{"formula": "HfTi3O8", "sg": "P-1, #2", "case": "Cl incorporated on the O sublattice (Cl_O), 2i, frac. coords. 0.42 0.63 0.65, growth conditions minimizing the defect's E_form", "xc": "r2SCAN with HSE06 band edges", "remark": "further charges may be stable", "formation energy for E_F in the middle of the band gap [eV]": 0.85}
{"formula": "ε-silver vanadium oxide", "case": "Cl incorporated on the O sublattice (Cl_O), 4i, frac. coords. 0.18 0 0.02, atomic μ fixed by the host's decomposition phases", "xc": "r2SCAN with HSE06 band edges", "remark": "further charges may be stable", "formation energy for E_F in the middle of the band gap [eV]": 0.65}
{"formula": "Sn7GeO16", "sg": "Immm, #71", "case": "Sb incorporated on the Ge sublattice (Sb_Ge), defect formation energy minimized over growth conditions", "xc": "r2SCAN with HSE06 band edges", "remark": "further charges may be stable; Its formation energy is below zero at every Fermi level, so either the crystal takes up this defect in bulk, or a competing phase that would limit it isn't listed", "formation energy for E_F in the middle of the band gap [eV]": -1.70}
{"formula": "HgZn3Se4", "sg": "Pmn2_1, #31", "case": "Zn interstitial (Zn_i), defect formation energy minimized over growth conditions", "xc": "r2SCAN+rVV10 with HSE06 band edges", "remark": "further charges may be stable", "formation energy for E_F in the middle of the band gap [eV]": 2.21}
{"formula": "MgZn7O8", "sg": "Cm", "case": "interstitial Zn, in the growth that favours it most", "xc": "r2SCAN with HSE06 band edges", "remark": "further charges may be stable", "formation energy for E_F in the middle of the band gap [eV]": 0.93}
{"formula": "LaTa3O9", "sg": "Pnma, #62", "case": "Ta on the La site (Ta_La), defect formation energy minimized over growth conditions", "xc": "r2SCAN with HSE06 band edges", "remark": "further charges may be stable", "formation energy for E_F in the middle of the band gap [eV]": -0.24}
{"formula": "Ga4TiO8", "sg": "C2/m, #12", "case": "Ti interstitial (Ti_i), defect formation energy minimized over growth conditions", "xc": "r2SCAN with HSE06 band edges", "remark": "further charges may be stable", "formation energy for E_F in the middle of the band gap [eV]": -1.65}
{"formula": "Bi2CuSbO6", "sg": "P2_1/c, #14", "case": "Si incorporated on the Sb sublattice (Si_Sb), defect formation energy minimized over growth conditions", "xc": "r2SCAN with HSE06 band edges", "remark": "further charges may be stable", "formation energy for E_F in the middle of the band gap [eV]": 0.86}
{"formula": "UO2Cl2", "sg": "Pnma", "case": "interstitial U, in equilibrium with the phases into which the crystal would decompose", "xc": "r2SCAN with HSE06 band edges", "remark": "further charges may be stable", "formation energy for E_F in the middle of the band gap [eV]": 2.21}
{"formula": "Li8Nb2O9", "sg": "P-1", "case": "Ti on Nb's site, site 2i at 0.14 0.12 0.86, in the growth that favours it most", "xc": "r2SCAN with HSE06 band edges", "remark": "further charges may be stable", "formation energy for E_F in the middle of the band gap [eV]": -0.07}
{"formula": "CdZnTe2", "sg": "I-42d, #122", "case": "Mn incorporated on the Zn sublattice (Mn_Zn), defect formation energy minimized over growth conditions", "xc": "r2SCAN+rVV10 with HSE06 band edges", "formation energy for E_F in the middle of the band gap [eV]": 0.08}
{"formula": "In6TeO12", "sg": "R-3", "case": "interstitial In, in the growth that favours it most", "xc": "r2SCAN with HSE06 band edges", "remark": "further charges may be stable", "formation energy for E_F in the middle of the band gap [eV]": 0.95}
{"formula": "LiNbO3-type zinc metatitanate", "case": "Co incorporated on the Zn sublattice (Co_Zn), defect formation energy minimized over growth conditions", "xc": "r2SCAN with HSE06 band edges", "remark": "further charges may be stable", "formation energy for E_F in the middle of the band gap [eV]": 0.05}
{"formula": "Pb2NbO2(SeO3)2Cl", "sg": "P2_1, #4", "case": "W incorporated on the Nb sublattice (W_Nb), defect formation energy minimized over growth conditions", "xc": "r2SCAN with HSE06 band edges", "remark": "further charges may be stable", "formation energy for E_F in the middle of the band gap [eV]": -0.05}
{"formula": "Ba4Bi2O", "sg": "I4mm", "case": "La on Ba's site, site 4b at 0 0.5 0.16, in the growth that favours it most", "xc": "r2SCAN+rVV10 with HSE06 band edges", "remark": "further charges may be stable", "formation energy for E_F in the middle of the band gap [eV]": -0.03}
{"formula": "ilmenite-type calcium stannate", "case": "Ca interstitial (Ca_i), defect formation energy minimized over growth conditions", "xc": "r2SCAN with HSE06 band edges", "formation energy for E_F in the middle of the band gap [eV]": 0.94}
{"formula": "CdIn4P4Se", "sg": "R3m, #160", "case": "Gd incorporated on the Cd sublattice (Gd_Cd), defect formation energy minimized over growth conditions", "xc": "r2SCAN+rVV10 with HSE06 band edges", "formation energy for E_F in the middle of the band gap [eV]": 1.16}
{"formula": "Bi2Al4O9", "sg": "Pbam, #55", "case": "Fe incorporated on the Al sublattice (Fe_Al), 4e (0, 0, 0.26), under optimal growth conditions for forming this defect", "xc": "r2SCAN with HSE06 band edges", "formation energy for E_F in the middle of the band gap [eV]": 0.35}
{"formula": "H-type La2Si2O7", "sg": "P-1", "case": "N on O's site, site 2i at 0.3 0.9 0.98, in the growth that favours it most", "xc": "r2SCAN with HSE06 band edges", "formation energy for E_F in the middle of the band gap [eV]": 0.90}
{"formula": "Ca2Al2Sn2O9", "sg": "Pbcn, #60", "case": "Sn on the Al site (Sn_Al), defect formation energy minimized over growth conditions", "xc": "r2SCAN with HSE06 band edges", "remark": "further charges may be stable", "formation energy for E_F in the middle of the band gap [eV]": 0.31}
{"formula": "Sr6ZrO8", "sg": "Fm-3m, #225", "case": "Nb incorporated on the Zr sublattice (Nb_Zr), defect formation energy minimized over growth conditions", "xc": "r2SCAN with HSE06 band edges", "remark": "further charges may be stable", "formation energy for E_F in the middle of the band gap [eV]": -1.27}
{"formula": "Ba2CaF6", "sg": "Immm", "case": "La on Ba's site, in the growth that favours it most", "xc": "r2SCAN with HSE06 band edges", "remark": "further charges may be stable", "formation energy for E_F in the middle of the band gap [eV]": -2.76}
{"formula": "Sr2O(CN2)", "sg": "R-3m, #166", "case": "Cl incorporated on the O sublattice (Cl_O), defect formation energy minimized over growth conditions", "xc": "r2SCAN with HSE06 band edges", "remark": "further charges may be stable", "formation energy for E_F in the middle of the band gap [eV]": -0.13}
{"formula": "WO3", "sg": "Pbcn", "case": "Ta on W's site, in the growth that favours it most", "xc": "r2SCAN with HSE06 band edges", "formation energy for E_F in the middle of the band gap [eV]": 1.19}